Calculated properties

Formula	Case	Method	Remark	Change in ionization potential relative to the bare film (from the bulk VBM, averaged over both surfaces) [eV]
free-standing TiO2(100) thin film (rutile, P42/mnm, 6 cation layers)	2×2 surface unit cell, area 54 Å², H2O adsorbed on both sides, 5 on each	one-shot HSE06 on r2SCAN+rVV10 orbitals and geometries	not checked against measurements; some molecules are loosely bound and turn easily; sensitive to the arrangement of H	-1.38
free-standing fluorite (Fm-3m) CeO2(111) slab with 5 cation layers	51 Å² surface cell, 5 H2O added to each of the top and bottom faces	one-shot HSE06 on r2SCAN+rVV10 orbitals and geometries	not checked against measurements; some molecules are loosely bound and turn easily; sensitive to the arrangement of H	-0.38
freestanding (111)-oriented HfO2 thin film 2 cation layers thick, cut from the ferroelectric orthorhombic Pca2_1 phase	polarization along c, 1 OH⁻ adsorbed on the positive surface and 1 H⁺ on the negative surface per 45 Å² cell	one-shot HSE06 on r2SCAN+rVV10 orbitals and geometries	not checked against measurements; sensitive to the arrangement of H	-0.38
a free-standing (100) film of 6 cation layers cut from polar orthorhombic (Pca21) ZrO2	polar axis c, with 1 NH3 taken up on each face per 26 Å² cell	one-shot HSE06 on r2SCAN+rVV10 orbitals and geometries	not checked against measurements; sensitive to the arrangement of H	-1.09
freestanding (010)-oriented Hf0.5Zr0.5O2 thin film 6 cation layers thick, cut from the ferroelectric orthorhombic Pca2_1 phase	c as the polar axis, Hf layers alternating with Zr layers, each surface carrying 1 adsorbed HCl per 27 Å²	one-shot HSE06 on r2SCAN+rVV10 orbitals and geometries	not checked against measurements; sensitive to the arrangement of H	0.54
isolated MgO(100) slab of 8 cation planes built from the B1 (Fm-3m) phase	2×2 surface unit cell, area 35 Å², NH3 adsorbed on both sides, 1 on each	one-shot HSE06 on r2SCAN+rVV10 orbitals and geometries	not checked against measurements; sensitive to the arrangement of H	-1.50
a free-standing (11-20) film of 10 cation layers cut from wurtzite (P63mc) GaN	with 4 H2O taken up on each face per 29 Å² cell	one-shot HSE06 on r2SCAN+rVV10 orbitals and geometries	not checked against measurements; some molecules are loosely bound and turn easily; sensitive to the arrangement of H	-0.62
unsupported (100) nanosheet of 6 cation layers taken from the θ polymorph of Al2O3 (C2/m)	indexed with a = 11.8 Å, b = 2.9 Å, c = 5.6 Å, (2×1) slab, each surface with 1 adsorbed NH3 per 33 Å²	one-shot HSE06 on r2SCAN+rVV10 orbitals and geometries	not checked against measurements; sensitive to the arrangement of H	-2.68
(100)-oriented freestanding β-Ga2O3 (C2/m) film 6 cation layers thick	indexed with a = 12.2 Å, b = 3.0 Å, c = 5.8 Å, (2×1) slab, each surface with 2 adsorbed HCl per 35 Å²	one-shot HSE06 on r2SCAN+rVV10 orbitals and geometries	not checked against measurements; sensitive to the arrangement of H	0.57
free-standing (110) film of 10 cation layers cut from zinc blende (F-43m) AlN	indexed with a = 4.4 Å, b = 4.4 Å, c = 4.4 Å, (2×2) slab, each surface with 3 adsorbed HF per 54 Å²	one-shot HSE06 on r2SCAN+rVV10 orbitals and geometries	not checked against measurements; sensitive to the arrangement of H	1.56